Simulation summary

Crystal; Symmetry; Theory; Result
Rb4IrO5; I4; r2SCAN; "Rb-site Vzz -7.22 ×10²¹ V/m²; (Vxx − Vyy)/Vzz at the Rb site 0.92; modulus of the rubidium nuclear quadrupole coupling e²Qq/h 23.3 MHz; max. NQR freq. (Rb) 13.2 MHz"
beta-MgPd3; Pm-3m; r2SCAN; "reflectance dip wavelength 490 nm; reflectance at the dip minimum 56 %"
Cs6Au5I; C2/m; r2SCAN; "Cs–Au nearest-neighbor distance 3.58 Å; Cs–I nearest-neighbor distance 3.79 Å"
La3NiSiS7; P1; r²SCAN shifted to the HSE06 gap; "calculated excess of the optical onset over the energy gap 0.03 eV; direct absorption edge (α = 10 μm⁻¹) 2.24 eV; direct-transition absorption coefficient α(589 nm) 0.00 per μm; ideal solar conversion efficiency of a 0.5 micron thick PV cell without phonon-assisted absorption 8.7 %"
Rb2TlTeSe; P2_1/m; r²SCAN+rVV10; "interband ε2 at 3 eV 4.1; interband ε2 at 5 eV 6.0"
Sr4MgAg3; Pmm2; r2SCAN; "Mg–Ag nearest-neighbor distance 2.85 Å; shortest Ag–Ag bond length 2.88 Å; Sr–Ag nearest-neighbor distance 3.34 Å; Sr–Mg nearest-neighbor distance 3.47 Å"
Ce3GeO8; I-42m; r²SCAN + spin-orbit coupling; Eg (r2SCAN+SOC) 1.87 eV
BaPtAs2; Cmcm; r2SCAN; "450 nm reflectance 37 %; 550 nm reflectance 43 %; 633 nm reflectance 48 %; 650 nm reflectance 49 %"
CsAs4F13; I-4; r2SCAN; "linear pressure coefficient of Eg -30.8 meV/GPa; calculated band gap volume deformation potential 0.47 eV; calculated volume deformation potential of the minimum direct band gap 0.33 eV; bulk modulus −V(∂P/∂V) 15.3 GPa"
Y2Pd9Sb3; C2/c; r2SCAN; "ħω_p 2.87 eV; r.m.s. Fermi speed 3.82 ×10⁵ m/s; ρ·λ 25.0 ×10⁻¹⁶ Ω m²; ωp,min 2.33 eV; maximum plasma frequency 3.14 eV; resistivity scaling figure of merit ρλ for the best axis 21.0 ×10⁻¹⁶ Ω m²"
IrAuZn2; I4/mmm; r2SCAN; "450 nm reflectance 49 %; 550 nm reflectance 57 %; 633 nm reflectance 60 %; 650 nm reflectance 60 %"
γ-brass Fe2Zn11; -; r2SCAN; E_f 0.00 eV per atom